Computed values

With RPBE, we obtain for Ti substituting for Co at the Σ5 (310)[001] symmetric tilt grain boundary in fluorite CoSi2 (1.12 solute atoms per nm²) (remark: not checked against measurements; a lower structure may exist; a lower, rearranged form isn't counted) a segregation energy at the most favourable site relative to the corresponding bulk CoSi2 site, negative if bound of -1.77 eV.